Computed values

When a neutral Mg-site vacancy (8-fold site) in tetragonal Mg4Y5Ag (P4/mmm) (40-atom supercell, referenced to the pure elements) is calculated with r2SCAN+D3(BJ)-ATM, the formation energy is 1.79 eV.
We ran PET-OMAD-S (machine-learned potential) on a neutral Al-site vacancy (site 3 of 3) in rhombohedral Sr2CaAl9 (R-3m) (48-atom supercell, referenced to the pure elements) and found that its formation energy is 0.99 eV.
When a neutral Ni-site vacancy (site 2 of 5) in tetragonal MnNi14Sn (P4/mmm) (32-atom supercell, referenced to the pure elements) is calculated with DFT (r2SCAN) (remark: doubtful), the formation energy is 1.45 eV.
When a neutral As-site vacancy (site 1 of 5) in monoclinic InGa2B2As5 (Cm) (30-atom supercell, referenced to the pure elements) is calculated with DFT (LDA) (remark: doubtful: it includes the strain energy of another functional's geometry), the formation energy is 0.81 eV.
We ran MACE-MPA-0 (machine-learned potential) on a neutral N vacancy (site 2 of 6) in HfZrTi4N6 (P3m1) (48-atom cell, from the pure elements) and found that its formation energy is 3.02 eV.
When a neutral Zn-on-Cd antisite in MgCdZn2Te4 (Pm) (32-atom cell, from the pure elements) is calculated with DFT (PBEsol), the formation energy is -0.07 eV.
When a neutral Ti vacancy (site 1 of 2) in HfNb2Ti3C6 (C2/m) (36-atom cell, from the pure elements) is calculated with r2SCAN+SOC (remark: doubtful: it includes the strain energy of another functional's geometry), the formation energy is 7.58 eV.
When a neutral Mg-on-Al antisite (12-fold site) in SrMg7Al5 (Cm) (26-atom cell, from the pure elements) is calculated with DFT (r2SCAN), the formation energy is 0.01 eV.
We ran HSE06+D3(BJ) on a neutral S vacancy (site 3 of 5) in Sn4S5Te3 (P3m1) (36-atom cell, from the pure elements) (remark: doubtful: it includes the strain energy of another functional's geometry) and found that its formation energy is 2.98 eV.
We ran hybrid DFT (HSE06) on a neutral Hg-on-Cd antisite (site 2 of 5) in MgCd5HgTe7 (P1) (28-atom cell, from the pure elements) and found that its formation energy is 0.66 eV.
We ran r2SCAN+D3(BJ)-ATM on a neutral Ru-site vacancy in tetragonal Ba3Ru4Ga4 (I-42m) (33-atom supercell, referenced to the pure elements) (remark: doubtful: it includes the strain energy of another functional's geometry) and found that its formation energy is 0.32 eV.
When a neutral Pd-site vacancy in hexagonal VPdS2 (P-6m2) (36-atom supercell, referenced to the pure elements) is calculated with rev-vdW-DF2 (remark: doubtful: it includes the strain energy of another functional's geometry), the formation energy is 1.00 eV.
We ran r2SCAN+rVV10 on a neutral Au-site vacancy (site 6 of 7) in orthorhombic MnAu14Ge (Amm2) (32-atom supercell, referenced to the pure elements) (remark: doubtful: it includes the strain energy of another functional's geometry) and found that its formation energy is 0.77 eV.
We ran DFT (PBEsol) on a neutral Ba-site vacancy in orthorhombic Ba2La2Co4O11 (Pmmm) (38-atom supercell, referenced to the pure elements) and found that its formation energy is 5.97 eV.
When a neutral Cs-site vacancy (8-fold site) in tetragonal Cs3NbO8 (I-42m) (24-atom supercell, referenced to the pure elements) is calculated with DFT (r2SCAN), the formation energy is 4.24 eV.
When a neutral Hf-site vacancy in half-Heusler HfRhAs (24-atom supercell, referenced to the pure elements) is calculated with DFT (PBEsol), the formation energy is 4.54 eV.
We ran PET-OMat-S+D3(BJ) (machine-learned potential) on a neutral S antisite on the Se site (site 2 of 5) in monoclinic W3Mo2S5Se5 (Cm) (30-atom supercell, referenced to the pure elements) and found that its formation energy is -0.46 eV.
When a neutral Ga antisite on the In site in triclinic InGaTe3 (P1) (30-atom supercell, referenced to the pure elements) is calculated with PET-MAD-S 1.6+D3(BJ) (machine-learned potential), the formation energy is 0.12 eV.
When a neutral As-site vacancy (next to 3 Sc and 3 Y) in rhombohedral Y5Sc3As8 (R-3m) (32-atom supercell, referenced to the pure elements) is calculated with hybrid DFT (HSE06) (remark: doubtful: it includes the strain energy of another functional's geometry), the formation energy is 3.47 eV.
When a neutral Te-site vacancy (next to 2 Sn, 1 Te and 1 Ti) in monoclinic TiSn3S4Te4 (C2/m) (36-atom supercell, referenced to the pure elements) is calculated with DFT (LDA) (remark: doubtful: it includes the strain energy of another functional's geometry), the formation energy is 0.62 eV.
When a neutral Li interstitial in Ra2ZnTeO6 (Fm-3m) (30-atom cell, from the pure elements) is calculated with PET-MAD-S 1.6 (machine-learned potential), the formation energy is 1.30 eV.
When a neutral C-site vacancy (next to 3 Mo and 3 Zr) in monoclinic Zr2Ta2MoC5 (C2/m) (30-atom supercell, referenced to the pure elements) is calculated with optB88-vdW (remark: doubtful: it includes the strain energy of another functional's geometry), the formation energy is 0.08 eV.
We ran N12 on a neutral Y antisite on the Ga site in monoclinic YGaI4 (C2/m) (36-atom supercell, referenced to the pure elements) (remark: doubtful: it includes the strain energy of another functional's geometry) and found that its formation energy is -0.75 eV.
We ran rVV10 on a neutral Se vacancy (site 4 of 8) in Hf2ZrTiSe8 (P3m1) (36-atom cell, from the pure elements) and found that its formation energy is 3.44 eV.
We ran DFT (r2SCAN) on a neutral F interstitial in Pb2Cd2S3Te (P1) (32-atom cell, from the pure elements) and found that its formation energy is -2.48 eV.
We ran hybrid DFT (HSE06) on a neutral Y-on-Mn antisite in YMn2Ge2 (I4/mmm) (25-atom cell, from the pure elements) (remark: doubtful: it includes the strain energy of another functional's geometry) and found that its formation energy is 0.94 eV.
When a neutral Ge-on-Sc antisite (8-fold site) in Sc3Ge4 (Cmcm) (42-atom cell, Sc-rich) is calculated with DFT (r2SCAN), the formation energy is 5.16 eV.
When a neutral Nb-site vacancy (site 4 of 4) in monoclinic TaNb2P3 (Cm) (48-atom supercell, referenced to the pure elements) is calculated with vdW-DF-C09 (remark: doubtful: it includes the strain energy of another functional's geometry), the formation energy is 4.76 eV.
When a neutral C-site vacancy (site 1 of 3) in triclinic Ti6Cr2C3N5 (P1) (32-atom supercell, referenced to the pure elements) is calculated with MACE-MPA-0 (machine-learned potential), the formation energy is 1.15 eV.
When a neutral F-site vacancy in cubic AgF3 (Im-3) (supercell of 32 atoms, under fluorine-rich conditions) is calculated with hybrid DFT (HSE06) (remark: doubtful: it includes the strain energy of another functional's geometry), the formation energy is 0.74 eV.
When a neutral H interstitial in hexagonal WMoS4 (P-6m2) (24-atom supercell, referenced to the pure elements) is calculated with r2SCAN+D3(BJ), the formation energy is 1.72 eV.
When a neutral Ge-site vacancy in tetragonal MgRh4Zn2Ge (P4/mmm) (32-atom supercell, referenced to the pure elements) is calculated with GAM (remark: doubtful: it includes the strain energy of another functional's geometry), the formation energy is 5.01 eV.